Computed values

amorphous S<sub>54</sub>Ge<sub>30</sub>As<sub>16</sub> was studied in a learned potential, where its ρ<sub>mass</sub> equals 3.149 g/cm3, its total atom concentration equals 37.122 atoms/nm³ and its average coordination number equals 2.739.